First-principles data

C_Si substitutional defect at the (111) twin boundary in MnP-type NiSi, one solute atom per 1.14 nm² / r2SCAN meta-GGA (remark: not checked against measurements) / solute segregation energy to the energetically preferred site from a substitutional site in bulk NiSi (negative if bound): -1.15 eV